Computed values

rhombohedral ordered In0.75Ga0.25Te in R3m by r2SCAN+rVV10 → density 5.58 g/cm³, cohesive energy 3.04 eV/atom
WSi2 in C2/m by r2SCAN → net moment 0.0 μB/atom
triclinic Li10Mg9Ta4O24 in P1 by r2SCAN → density 5.19 g/cm³, energy above competing phases 1 meV/atom, cohesive energy 5.63 eV/atom
Cu15BeB16PSe31 in P1 by a learned potential, harmonic, on a structure that the potential relaxed and DFT didn't → lowest optical phonon at Γ (negative if imaginary) by a learned potential 73 cm⁻¹, highest phonon at Γ without the LO shift by a learned potential 711 cm⁻¹, lowest phonon among the waves that double the cell (negative if imaginary) by a learned potential 50 cm⁻¹, most imaginary phonon (negative, or 0 if there is none) by a learned potential 0 cm⁻¹, top of the phonon spectrum by a learned potential 712 cm⁻¹, mean phonon frequency by a learned potential 281 cm⁻¹
hexagonal YHf2ZrN4 in P6_3/mmc, (10-10) surface plane by r2SCAN → work function 2.5 eV
monoclinic AgScSi2O6 in C2/c by HSE06 → computed band gap 4.7 eV
monoclinic Ba4Mn3Po(PO4)8 in C2/m by r2SCAN+U (remark: the magnetic order is undecided) → net moment 0.1 μB/atom
orthorhombic Mn2Fe2Rh5Hg3 in Pmm2 by r2SCAN → volume 16 Å³/atom
TaNb3N4 in P-6m2, (10-10) surface by r2SCAN → surface energy 2.8 J/m2
monoclinic LaBiO4 in P2_1/c by r2SCAN → net moment 0.0 μB/atom
trigonal Y2O2(CN2) in P-3m1 by G0W0 with the Bethe-Salpeter equation (from r2SCAN) → computed optical gap by G0W0 and the Bethe-Salpeter equation 5.12 eV, energy of the lowest direct exciton by G0W0 and the Bethe-Salpeter equation 5.15 eV, computed binding energy of the exciton that the optical gap counts 0.80 eV
Sb3AsS6 in P21, no spin by r2SCAN+rVV10 → density 4.31 g/cm³, cohesive energy 3.26 eV/atom
orthorhombic Li2AgI3 in Cmc2_1 by HSE06 → computed band gap 3.7 eV
rhombohedral CsRaBiTeO6 in R-3m by PBEsol → density 8.26 g/cm³
orthorhombic Ac2SiO4Te in Pbcm by r2SCAN+rVV10 → energy of formation -3.3 eV/atom
triclinic Cu2SiSe3 in P1, (1-11) surface plane by r2SCAN → surface energy 0.4 J/m2
w-BN in P6_3mc, (10-10) surface plane by r2SCAN → ionization energy 6.6 eV
Co3(BO3)2 kotoite by two-component LDA → positron lifetime in the perfect crystal 146 ps
tetragonal CuMgZnAlSe4 in I-4 by HSE06 → computed band gap 2.5 eV
BaHg2ZnTe4 in I-42m by r2SCAN+rVV10 → volume 33 Å³/atom
monoclinic Ca2CrN3 in C2/c by r2SCAN → shear modulus 52 GPa, Young's modulus 134 GPa
monoclinic Cu2HgGeSe3S in Cm, (010) surface plane by r2SCAN → adsorption energy of whole H2 in r2SCAN -0.05 eV
cubic Pb4Al6O13 in I-43m by r2SCAN → energy of formation -2.5 eV/atom
trigonal Ta10Ge6Si in P-31m, (10-10) surface plane by r2SCAN → work function 4.7 eV
NaPd2GaSe4 in I-42d by HSE06 → net moment 0.0 μB/atom
hexagonal AcBr3 in P6_3/m by r2SCAN+rVV10 → energy of formation -2.4 eV/atom
monoclinic CsK2B6O10Br in Cm by PBE0 → energy of formation -2.4 eV/atom
orthorhombic AgHgSI in P2_12_12_1, element: S by r2SCAN, initial state alone → mean initial-state estimate of the S 2p3/2 binding energy 161.18 eV, range of the initial-state estimates of S 2p3/2 over the sites 0.00 eV
orthorhombic Ba2In2O5 in Pbam by r2SCAN → shear modulus 39 GPa, Young's modulus 103 GPa
monoclinic ordered Cu3PSe2.5S1.5 in Pm by r2SCAN → shear modulus 34 GPa, Young's modulus 89 GPa
tetragonal V3O6(AsO4) in P-4m2, (001) surface plane by r2SCAN+rVV10 → ionization energy 8.0 eV
cubic ZrVZn4 in F-43m, (210) surface plane by r2SCAN → surface energy 1.8 J/m2